- Hf<sub>3</sub>Si<sub>3</sub>N<sub>8</sub> (R3), +2.25% strain along [0001], no Poisson relaxation: GGA-PBE uniaxial normal stress (compression negative) 8.311 GPa
- CsSnI<sub>2</sub>Br perovskite (P4/mmm), uniaxially strained by +2% along [100]: GGA-PBEsol uniaxial normal stress (compression negative) 0.813 GPa
- Cu<sub>3</sub>Sn (P6<sub>3</sub>/mmc), uniaxially strained by +1.5% along [1-100]: r²SCAN uniaxial normal stress (compression negative) 0.983 GPa
- SrPdZnGe2 (I-4m2), -1.5% uniaxial strain along [100]: GGA-PBE uniaxial normal stress (compression negative) -1.539 GPa
- Ge<sub>5</sub>Sn<sub>3</sub> (P3m1), uniaxially strained by -3.6% along [0001]: BLYP+SOC uniaxial normal stress (compression negative) -3.283 GPa
- AlCu (P-6m2), +1% uniaxial strain along [1-100]: LDA (remark: doubtful) uniaxial normal stress (compression negative) 1.278 GPa
- Zr6FeTe2 (P-62m), +3% uniaxial strain along [1-100], other dimensions held: GGA-PBEsol (remark: doubtful) uniaxial normal stress (compression negative) 5.688 GPa
- Nowotny–Juza lithium zinc phosphide, uniaxially strained by +0.5% along [001]: GGA-PBEsol (remark: doubtful) uniaxial normal stress (compression negative) 0.597 GPa
- Ag5Zn8 (I-43m), -1.5% uniaxial strain along [111]: GGA-PBEsol uniaxial normal stress (compression negative) -1.186 GPa
- Mg3PAs (Cmme), +2.4% uniaxial strain along [001], other dimensions held: optB88-vdW uniaxial normal stress (compression negative) 2.240 GPa
- YGa2 (P6/mmm), -1.5% uniaxial strain along [0001]: r²SCAN (remark: doubtful: two programs disagree under PBEsol) uniaxial normal stress (compression negative) -1.840 GPa
- stannite Cu<sub>2</sub>CdSiTe<sub>4</sub> (I-42m), uniaxially strained by +1.6% along [110]: GGA-PBEsol (remark: doubtful) uniaxial normal stress (compression negative) 1.044 GPa
- GeSi<sub>5</sub> (C2/m), -4.5% strain along [010], no Poisson relaxation: LDA uniaxial normal stress (compression negative) -9.146 GPa
- Ga<sub>6</sub>SbBi<sub>5</sub> (Cm), uniaxially strained by -3% along [010]: GGA-PBEsol uniaxial normal stress (compression negative) -1.897 GPa
- BaZn2As2 (Pnma), +3% uniaxial strain along [100], other dimensions held: LDA uniaxial normal stress (compression negative) 2.394 GPa
- SnGeSi<sub>14</sub> (P-42m), +4.5% strain along [001], no Poisson relaxation: r²SCAN uniaxial normal stress (compression negative) 6.720 GPa
- WMo3SeTe7 (P3m1), +3% uniaxial strain along [11-20], other dimensions held: rev-vdW-DF2 uniaxial normal stress (compression negative) 3.513 GPa
- PdSeS (P2<sub>1</sub>/c), uniaxially strained by -2% along [001]: rev-vdW-DF2 uniaxial normal stress (compression negative) -1.999 GPa
- GeGa4Te7 (P-3m1), -3% uniaxial strain along [1-100], other dimensions held: rev-vdW-DF2 uniaxial normal stress (compression negative) -2.513 GPa
- MgGePBi (R3m), uniaxially strained by -0.8% along [1-100]: GGA-PBE (remark: doubtful: the k-mesh, or the interpolation on it, may be too coarse) uniaxial normal stress (compression negative) -0.663 GPa
- Ca<sub>2</sub>Cu (Pnma), uniaxially strained by +3.6% along [100]: GGA-PBEsol (remark: doubtful) uniaxial normal stress (compression negative) 0.844 GPa
- ReWMo<sub>2</sub>O<sub>12</sub> (I4mm), +2.4% strain along [001], no Poisson relaxation: GGA-PBEsol uniaxial normal stress (compression negative) 3.148 GPa
- Co<sub>4</sub>AgCu<sub>3</sub> (I4/mmm), uniaxially strained by +1.6% along [001]: GGA-PBE (remark: doubtful) uniaxial normal stress (compression negative) 2.179 GPa
- Ge<sub>4</sub>TeSe<sub>3</sub> (R3m), uniaxially strained by +3.6% along [0001]: GGA-PBEsol uniaxial normal stress (compression negative) 1.393 GPa